Calculated properties

compound  space group  method  formation energy [eV per atom]
Sc3TaN4  P2/c  r2SCAN  -2.0